Simulation summary

When B2 TiCu (Pm-3m) is calculated with PBE (remark: doubtful), the bulk elastic modulus is 128 GPa.
When CSiO4 (F-43m) is calculated with PBE, the bulk elastic modulus is 174 GPa.
We ran PBE on sodium hexafluorophosphate (NaPF₆) (No. 225) and found that its bulk elastic modulus is 31 GPa.
When ordered Sn₀.₅Ge₀.₅ (No. 186) is calculated with r2SCAN, the bulk elastic modulus is 55 GPa.